First-principles data

1. MgGa2SiN4 (I-42m): DFT-r2SCAN elastic tensor component C33 249.6 GPa, elastic tensor component C44 170.4 GPa, Poisson's ratio νH in the Hill approximation 0.259, longitudinal sound speed in the polycrystalline material 8.564 km/s, polycrystalline transverse sound velocity 4.881 km/s, Debye temperature from elastic wave velocities 727.0 K